monoclinic As2 C3 Ta3 Zr1 (P2/m, #10), (001)-oriented surface, slab: large
functional: BEEF-vdW, on RPBE's structures
BEEF-vdW-computed energy of adsorption for CO: -0.07 eV

tetragonal Al2 In1 Rh3 (P4/mmm, #123), (001)-oriented surface
functional: BEEF-vdW, on RPBE's structures
BEEF-vdW-computed energy of adsorption for CO: -0.49 eV

orthorhombic Al1 Ga2 Ge1 Pt4 (Pmn2₁, #31), (001)-oriented surface, slab: large
functional: BEEF-vdW, on RPBE's structures
BEEF-vdW-computed energy of adsorption for CO: -0.62 eV